Calculated properties

formula, system, theory, remark, "E_seg,min (from a bulk Mo substitutional site, negative if bound) [eV]"
"grain-boundary W in bcc Mo, S3 (111)[1-10] symmetric tilt boundary", one solute per 0.69 nm² of boundary area, RPBE, the same calculation in r2SCAN missed its lab check, 0.00